In$_3$Sc$_2$Y$_3$N$_8$ (Cm), Mg-on-Sc substitution (Mg$_\text{Sc}$) (site 2 of 2), on 1 of 4 sublattice sites; PET-OMat-S+D3(BJ) (machine-learned potential); substitution energy E$_{sub}$ 3.14 eV